Calculated properties

According to DFT-PBE, orthorhombic Ba2Ge [Pnma, #62] (uniaxially strained by +1% along [100]) has an energy relative to the unstrained cell of 0.277 meV/atom and a uniaxial stress, positive in tension of 0.235 GPa.
According to DFT-PBEsol, wurtzite CdS (uniaxially strained by -0.8% along [11-20]) has an energy relative to the unstrained cell of 0.290 meV/atom and a uniaxial stress, positive in tension of -0.401 GPa.
According to MACE-MPA-0 (machine-learned potential), rhombohedral Fe3Co3Si2 [R3m, #160] ((0001) plane strained biaxially by +1%) has an energy relative to the unstrained cell of 3.215 meV/atom and a mean in-plane stress, positive in tension of 4.570 GPa.
At the PET-OMat-S (machine-learned potential) level, monoclinic Li2MnFeO4 [P2, #3] (+1.5% [010] uniaxial strain, lateral dimensions fixed) shows an energy relative to the unstrained cell of 1.100 meV/atom and a uniaxial stress, positive in tension of 2.470 GPa.
According to DFT (LDA), tetragonal ordered Zr0.5Ti0.5O2 [I-4m2, #119] ((001) plane strained biaxially by +1%) has an energy relative to the unstrained cell of 2.050 meV/atom and a mean in-plane stress, positive in tension of 2.794 GPa.
According to MACE-MPA-0 (machine-learned potential), monoclinic YScGa4N6 [Cm, #8] ((001) plane strained biaxially by +2.4%) has an energy relative to the unstrained cell of 10.61 meV/atom and a mean in-plane stress, positive in tension of 5.257 GPa.
At the PET-OMAD-S (machine-learned potential) level, rhombohedral Mg3Zn4S2Se5 [R3m, #160] (under +2.25% shear between [1-100] and [0001]) shows an energy relative to the unstrained cell of 0.625 meV/atom and a shear stress of 0.385 GPa.
At the MACE-MPA-0 (machine-learned potential) level, Ca3Cu2O4Cl2 [I4/mmm] (-0.5% biaxial strain in the (001) plane) shows an energy relative to the unstrained cell of 0.568 meV/atom and a mean in-plane stress, positive in tension of -1.225 GPa.
According to PET-MAD-S 1.6 (machine-learned potential), Ge3Si [R-3m] (+0.5% biaxial strain in the (0001) plane) has an energy relative to the unstrained cell of 0.535 meV/atom and a mean in-plane stress, positive in tension of 0.766 GPa.
According to CHGNet 0.3.0 (machine-learned potential), trigonal Mn2NiO3 [P-3m1, #164] (uniaxially strained by -2.4% along [0001]) has an energy relative to the unstrained cell of 1.926 meV/atom and a uniaxial stress, positive in tension of -2.387 GPa.
According to PET-OMat-S (machine-learned potential), tetragonal ordered In0.5Ga0.5N [P-4m2, #115] (under +3.6% shear between [110] and [001]) has an energy relative to the unstrained cell of 5.772 meV/atom and a shear stress of 3.726 GPa.
At the PBE+D3(BJ) level, trigonal CuP2SbSe6 [P-31c, #163] (biaxially strained by +1.6% in the (11-20) plane, cell otherwise fixed) shows an energy relative to the unstrained cell of -2.362 meV/atom and a mean in-plane stress, positive in tension of 0.287 GPa.
According to DFT (LDA), Cd3TeS2 [Cmc21] (+3.6% uniaxial strain along [100]) has an energy relative to the unstrained cell of 5.025 meV/atom and a uniaxial stress, positive in tension of 1.644 GPa.
At the DFT-PBE level, cubic Mg4SnSiO8 [F-43m, #216] ((001) plane strained biaxially by -1.5%) shows an energy relative to the unstrained cell of 3.836 meV/atom and a mean in-plane stress, positive in tension of -3.719 GPa.
According to PET-OMAD-S (machine-learned potential), a sheet of GeSe (-1% uniaxial strain in its plane, at right angles to a shortest lattice vector) has an energy relative to the unstrained cell of 0.231 meV/atom and a uniaxial stress, positive in tension of -0.183 N/m.
At the MACE-MPA-0 (machine-learned potential) level, cubic BaSrZrTiO6 [F-43m, #216] ((001) plane strained biaxially by +2%) shows an energy relative to the unstrained cell of 10.25 meV/atom and a mean in-plane stress, positive in tension of 5.700 GPa.
At the PET-MAD-S 1.6 (machine-learned potential) level, a two-dimensional structure of ZrSn3S8 (+1.2% in-plane biaxial strain) shows an energy relative to the unstrained cell of 3.185 meV/atom and a mean in-plane stress, positive in tension of 1.061 N/m.
At the MACE-MPA-0 (machine-learned potential) level, In5GaN6 [Pmm2] (+4.5% biaxial strain in the (001) plane, other dimensions held) shows an energy relative to the unstrained cell of 45.16 meV/atom and a mean in-plane stress, positive in tension of 9.547 GPa.
According to PET-OMat-S (machine-learned potential), orthorhombic AuCuSn8 [C222, #21] (under +4.5% shear between [100] and [001]) has an energy relative to the unstrained cell of 3.091 meV/atom and a shear stress of 0.877 GPa.
At the DFT-PBE level, tetragonal NbP [I4_1md, #109] ((110) plane strained biaxially by -1.5%) shows an energy relative to the unstrained cell of 10.27 meV/atom and a mean in-plane stress, positive in tension of -6.864 GPa.
According to modified Tersoff (force field), hexagonal diamond Si [P63/mmc] (-1.2% uniaxial strain along [1-100]) has an energy relative to the unstrained cell of 1.562 meV/atom and a uniaxial stress, positive in tension of -2.070 GPa.
At the DFT-PBEsol level, orthorhombic ordered Hf0.75Zr0.25C [Cmmm, #65] (+3% [100] uniaxial strain, lateral dimensions fixed) (remark: doubtful) shows an energy relative to the unstrained cell of 16.03 meV/atom.
At the DFT-PBEsol level, WCr2Si6 [C222] (-1% biaxial strain in the (001) plane) shows an energy relative to the unstrained cell of 3.621 meV/atom and a mean in-plane stress, positive in tension of -4.736 GPa.
At the SevenNet-l3i5+D3(BJ) (machine-learned potential) level, clinopyroxene MgGeO3 (+4.5% [001] uniaxial strain, lateral dimensions fixed) shows an energy relative to the unstrained cell of 15.35 meV/atom and a uniaxial stress, positive in tension of 9.656 GPa.
At the DFT-PBE level, hexagonal ordered Si0.5Ge0.5 [P-6m2, #187] ((10-10) plane strained biaxially by +0.8%) shows an energy relative to the unstrained cell of 1.518 meV/atom and a mean in-plane stress, positive in tension of 1.364 GPa.
According to optB88-vdW, a two-dimensional structure of WS2 (uniaxial ε = +1% along the shortest lattice translation) has an energy relative to the unstrained cell of 1.143 meV/atom and a uniaxial stress, positive in tension of 1.324 N/m.
At the DFT (r2SCAN) level, monoclinic Pb3Cd2Se5 [C2/m, #12] ((001) plane strained biaxially by +2%) shows an energy relative to the unstrained cell of 6.432 meV/atom and a mean in-plane stress, positive in tension of 1.965 GPa.
At the rev-vdW-DF2 level, Hg2ClI [I4mm] (+3% uniaxial strain along [110], other dimensions held) shows an energy relative to the unstrained cell of 2.253 meV/atom and a uniaxial stress, positive in tension of 0.787 GPa.
According to PET-OMat-S (machine-learned potential), monoclinic Sn2Si4C3Ge3 [Cm, #8] ((010) plane strained biaxially by -2.4%) has an energy relative to the unstrained cell of 12.30 meV/atom and a mean in-plane stress, positive in tension of -5.042 GPa.
At the DFT-PBE level, monoclinic ordered In0.25Ga0.75N [Cm, #8] ((100) plane strained biaxially by +1.5%) shows an energy relative to the unstrained cell of 5.888 meV/atom and a mean in-plane stress, positive in tension of 4.708 GPa.
At the DFT (r2SCAN) level, tetragonal BaSrTi2O6 [P4/mmm, #123] (uniaxially strained by +1.2% along [100]) shows an energy relative to the unstrained cell of 1.650 meV/atom and a uniaxial stress, positive in tension of 3.546 GPa.
At the PET-OMAD-S+D3(BJ) (machine-learned potential) level, orthorhombic GeSbSe [Pnna, #52] (biaxially strained by +1.5% in the (001) plane, cell otherwise fixed) shows an energy relative to the unstrained cell of 3.359 meV/atom and a mean in-plane stress, positive in tension of 1.294 GPa.